DFT results

We ran DFT-PBEsol on ordered Cd₀.₅Hg₀.₅S (Pmc2₁) and found that its total-energy difference E − E(ordered Pna21) is -0.078 meV per atom.